Q: What does r²SCAN+D3(BJ) give for Zr2Se3Te in Cm ((100)-plane biaxial strain: +0.5%)?
A: The a-axis lattice constant is 14.37 Å, the cell length b is 3.853 Å, the c-axis lattice parameter is 6.675 Å, the ρ_calc is 5.546 g cm⁻³, the ⟨dNN⟩ is 2.722 Å and the shortest center-to-vertex distance in the Zr coordination polyhedron is 2.674 Å.

Task: estimate the r2SCAN meta-GGA result for Ti4AlC2As in P-6m2.
Answer: a-axis lattice constant 3.124 Å, c-axis lattice parameter 12.89 Å, ρ_calc 4.837 g cm⁻³, ⟨dNN⟩ 2.289 Å, shortest center-to-vertex distance in the Ti coordination polyhedron 2.130 Å and maximum distance from Ti to its first-shell neighbors 2.140 Å

Q: What does r2SCAN meta-GGA give for 211 MAX phase V2AlC?
A: The a-axis lattice constant is 2.887 Å, the c-axis lattice parameter is 13.12 Å, the ρ_calc is 4.941 g cm⁻³, the ⟨dNN⟩ is 2.190 Å, the shortest center-to-vertex distance in the Al coordination polyhedron is 2.723 Å and the maximum distance from Al to its first-shell neighbors is 2.887 Å.
In experiments on it, a = 2.91, c = 13.19 Å (MAX phase) and the density is 4.87 g/cm³ (theoretical density from lattice parameters).

Task: estimate the GGA-PBEsol result for TiSiC2 in P3m1.
Answer: a-axis lattice constant 3.178 Å, c-axis lattice parameter 10.57 Å, ρ_calc 3.588 g cm⁻³ and ⟨dNN⟩ 1.935 Å

Task: estimate the GGA-PBE result for Hf4Cr5Mn3 in P63/mmc.
Answer: a-axis lattice constant 5.017 Å and c-axis lattice parameter 16.04 Å

Task: estimate the GGA-PBEsol result for Pb2HfTiO6 in I4mm.
Answer: a-axis lattice constant 5.657 Å, c-axis lattice parameter 8.205 Å, ρ_calc 9.319 g cm⁻³ and ⟨dNN⟩ 2.056 Å

Q: What does GGA-PBEsol give for ZrMoMn2Ru4 in R-3m ((0001)-plane biaxial strain: +1.5%)?
A: The a-axis lattice constant is 4.397 Å, the c-axis lattice parameter is 21.07 Å, the ρ_calc is 9.901 g cm⁻³, the ⟨dNN⟩ is 2.580 Å, the shortest center-to-vertex distance in the Mn coordination polyhedron is 2.563 Å and the maximum distance from Mn to its first-shell neighbors is 3.087 Å.

Q: What does GGA-PBEsol give for CaCNSb in R3m (under 1 GPa pressure)?
A: The a-axis lattice constant is 4.156 Å, the c-axis lattice parameter is 17.46 Å, the ρ_calc is 3.582 g cm⁻³, the ⟨dNN⟩ is 1.728 Å, the shortest center-to-vertex distance in the Ca coordination polyhedron is 2.495 Å and the maximum distance from Ca to its first-shell neighbors is 2.495 Å.

Task: estimate the GGA-PBEsol result for MnFePtNi5 in P4/mmm.
Answer: a-axis lattice constant 3.587 Å, c-axis lattice parameter 7.082 Å, ρ_calc 10.92 g cm⁻³ and ⟨dNN⟩ 2.474 Å

Task: estimate the PBE+D3(BJ) result for W3VS8 in Pmm2 ([100] axis strained uniaxially by +0.8%).
Answer: a-axis lattice constant 3.177 Å, cell length b 11.91 Å, c-axis lattice parameter 5.455 Å, ρ_calc 6.913 g cm⁻³, ⟨dNN⟩ 2.381 Å and shortest center-to-vertex distance in the V coordination polyhedron 2.347 Å

Task: estimate the GGA-PBE result for RhCoCuNi in Pmm2 (Pmm2 atomic arrangement with 50% mixed pairs).
Answer: a-axis lattice constant 2.607 Å, cell length b 4.202 Å, c-axis lattice parameter 4.457 Å, ρ_calc 9.661 g cm⁻³ and ⟨dNN⟩ 2.531 Å

Task: estimate the GGA-PBE result for Ag2CuClBr2 in P3m1.
Answer: a-axis lattice constant 3.935 Å, c-axis lattice parameter 9.895 Å, ρ_calc 5.939 g cm⁻³ and ⟨dNN⟩ 2.766 Å

Q: What does PBE+U give for Ca2NiIn2O6 in I4/mmm?
A: The a-axis lattice constant is 3.700 Å and the c-axis lattice parameter is 21.71 Å.

Q: What does GGA-PBEsol give for Nb4O5S5 in P-1?
A: The a-axis lattice constant is 5.383 Å, the cell length b is 6.154 Å, the c-axis lattice parameter is 9.988 Å, the ρ_calc is 3.215 g cm⁻³ and the ⟨dNN⟩ is 2.050 Å.

Task: estimate the GGA-PBE result for MgZnO2 in P3m1.
Answer: a-axis lattice constant 3.298 Å, c-axis lattice parameter 20.87 Å, ρ_calc 4.112 g cm⁻³ and ⟨dNN⟩ 1.996 Å

Q: What does GGA-PBE give for HfMoN2 in P-3m1?
A: The a-axis lattice constant is 2.962 Å, the c-axis lattice parameter is 5.795 Å, the ρ_calc is 11.41 g cm⁻³, the ⟨dNN⟩ is 2.231 Å, the shortest center-to-vertex distance in the N coordination polyhedron is 2.221 Å and the maximum distance from N to its first-shell neighbors is 2.262 Å.

Q: What does GGA-PBE give for rock-salt LiH ([111] axis strained uniaxially by -2%)?
A: The a-axis lattice constant is 3.978 Å, the ρ_calc is 0.839 g cm⁻³, the ⟨dNN⟩ is 1.989 Å, the shortest center-to-vertex distance in the H coordination polyhedron is 1.989 Å, the maximum distance from H to its first-shell neighbors is 1.989 Å and the average transverse strain is 0.104 %.
Measurements on unstrained LiH (Fm-3m) find a = 4.1 Å and a density of 0.78 g/cm³ (relative density).

Task: estimate the r²SCAN+D3(BJ) result for ZnSiO3 in R3m.
Answer: a-axis lattice constant 2.890 Å, c-axis lattice parameter 21.18 Å, ρ_calc 4.601 g cm⁻³ and ⟨dNN⟩ 1.838 Å
Experimentally, ZnSiO3 (amorphous) has a density of 3.86 g/cm³ (glass).

Task: estimate the GGA-PBE result for Hg4SeTe3 in R3m ([0001] axis strained uniaxially by +0.5%).
Answer: a-axis lattice constant 4.641 Å, c-axis lattice parameter 45.69 Å, ρ_calc 7.388 g cm⁻³, ⟨dNN⟩ 2.821 Å, shortest center-to-vertex distance in the Te coordination polyhedron 2.869 Å and maximum distance from Te to its first-shell neighbors 2.898 Å

Task: estimate the GGA-PBEsol result for HfZr3Se8 in P-43m (at 0.5 GPa).
Answer: a-axis lattice constant 6.513 Å, ρ_calc 6.516 g cm⁻³, ⟨dNN⟩ 2.654 Å, shortest center-to-vertex distance in the Hf coordination polyhedron 2.571 Å, maximum distance from Hf to its first-shell neighbors 2.571 Å and dilatation ΔV/V -0.546 %

Q: What does GGA-PBE give for Mo2S3 in P2_1/m ((100)-plane biaxial strain: -1.2%)?
A: The a-axis lattice constant is 6.194 Å, the cell length b is 3.168 Å, the c-axis lattice parameter is 8.566 Å, the ρ_calc is 5.829 g cm⁻³, the ⟨dNN⟩ is 2.390 Å and the shortest center-to-vertex distance in the Mo coordination polyhedron is 2.335 Å.
In experiments on unstrained Mo2S3 (P21/m), the density is 5.91 g/cm³ (288 K).

Task: estimate the GGA-PBEsol result for InGa2N3 in Cm ([010] axis strained uniaxially by -3%).
Answer: a-axis lattice constant 14.58 Å, cell length b 3.183 Å, c-axis lattice parameter 6.600 Å, ρ_calc 6.592 g cm⁻³, ⟨dNN⟩ 1.971 Å and shortest center-to-vertex distance in the In coordination polyhedron 2.111 Å

Task: estimate the DFT-LDA result for TiSi3C4 in P3m1.
Answer: a-axis lattice constant 3.120 Å, c-axis lattice parameter 10.25 Å, ρ_calc 3.462 g cm⁻³, ⟨dNN⟩ 1.892 Å, shortest center-to-vertex distance in the C coordination polyhedron 1.855 Å and maximum distance from C to its first-shell neighbors 2.059 Å

Q: What does GGA-PBE give for In3Cu5O4 in Pm?
A: The a-axis lattice constant is 5.063 Å, the cell length b is 6.828 Å, the c-axis lattice parameter is 6.224 Å, the ρ_calc is 5.734 g cm⁻³, the ⟨dNN⟩ is 1.954 Å and the β (conventional cell) is 102.2 °.